Simulation summary

Compound	Symmetry	System	Method	Spacing of the Au-Au neighbours stretched most by the load at 0% strain in tension [angstrom]	Spacing of the Au-Au neighbours stretched most by the load at 1% strain in tension [angstrom]	Spacing of the Au-Au neighbours stretched most by the load at 2.5% strain in tension [angstrom]	Spacing of the Au-Au neighbours stretched most by the load at 3.1% strain in tension [angstrom]	Spacing of the Au-Au neighbours stretched most by the load at 3.8% strain in tension [angstrom]	Spacing of the Au-Au neighbours stretched most by the load at 4.3% strain in tension [angstrom]
Au	Fm$\bar{3}$m	tensile loading in the [110] direction, uniaxial stress state	DFT-r2SCAN	2.917	2.946	2.990	3.008	3.026	3.041